DFT results

Formula, Space group, System, Functional, Remark, Result
GaP (F-43m) at 6.25% Be occupancy of the Ga site (1.5×10²¹ Be atoms per cm³), -, "periodic dopants in charge state q = 0, undoped lattice parameters from r2SCAN, w/o SOC", r2SCAN, not checked against measurements, hole Fermi energy (Ev − EF) with the acceptors replaced by host atoms and their holes compensated by jellium 0.333 eV
amorphous In2O3, -, "In atom (bonded to 6 O at 2.11 to 2.28 Å), defect-free, quenched sample 5", LAK on r²SCAN geometries, "such values missed their lab check, which had only other elements; a learned potential made the glass", ¹¹⁵In nuclear quadrupole coupling constant (C_Q) -170 MHz
amorphous Ga-Zn-O with Ga:Zn = 1:1, -, "Ga atom (bonded to 4 O; 3.85 Å from the defect) at interstitial H (charge -1; as a hydroxyl; nearest metals Zn at 2.4 Å, Zn at 2.5 Å, Ga at 2.6 Å, Zn at 2.7 Å and Ga at 2.9 Å)", HSE06 on r²SCAN geometries, such values missed their lab check; a learned potential made the glass; metals trap two of the electrons, ⁷¹Ga quadrupole coupling C_Q (eQV_zz/h) 14.2 MHz
(101) surface of α-cristobalite SiO2 with 4.9 Q³ silanols/nm², -, "band of the rock of CH3 bonded to O (4 modes per cell) at the reacting site after the step O-Hf(OMe)3* → O-HfH(OMe)2* + H2C=O (earlier: Hf(OMe)4 monomer binds at O-H and loses OMe as MeOH), simulation cell of 1.6 nm²", PBEsol, not checked against measurements; another conformer than in r2SCAN+rVV10; the product may have lower forms, IR band intensity per simulation cell (electric field along the surface normal) 5.4 km/mol
Pt(111)/wz-Al0.67Sc0.33N(0001)/Pt(111) heterostructure under short-circuit conditions, -, "8 cation planes, zigzag-chain ordering, coherently strained fcc Pt, abrupt single-domain, Al-substituted first electrode plane at the top interface, P away from the top interface", TASK on r²SCAN+rVV10 geometries, the same calculation in HSE06 missed its lab check; an electrode reconstructed, electron barrier height for polarization directed away from the interface 2.66 eV; n-type Schottky barrier with polarisation pointing towards the interface 2.70 eV; EF − EV at the interface that the polarisation points away from 1.32 eV; hole SBH at the interface on the head side of the polarization vector 1.27 eV
α-alumina, R-3c, "O_i-Ga_Al associate, charge -1, spin 1/2, about C1 symmetry, nucleus: O with 3 Al at 1.85 to 2.05 Å and 1 O at 1.86 Å, part of the defect, 1.86 Å from the atom with the most spin", HSE06, this charge is never the stable one, p-projected spin magnetization within the atom's PAW sphere 0.392 electrons
reaction Ru(CH3)Cp(CO)2* → Ru(CH3)Cp(CO)* + CO* on Ru(0001) precovered with 7.5 NH per nm², -, A = 1.59 nm², harmonic transition-state theory on RPBE//rev-vdW-DF2, "the layer has a lower arrangement that the search missed; may be too fast, as any rise to the separated fragments isn't counted; the reactant is unbound in this method, so this means little", log10 of the forward rate coefficient in s⁻¹ at 200 °C 11.2; log10 of the forward rate coefficient in s⁻¹ at 300 °C 11.5; log10 of the forward rate coefficient in s⁻¹ at 400 °C 11.7
tungsten, Im-3m, "lanthanum diffusion via vacancies, substitutional on the W site, paired with V_W", PBEsol on r²SCAN geometries, not checked against measurements; may not be converged with the cell's size, "vacancy–solute binding energy, positive for attraction 1.40 eV"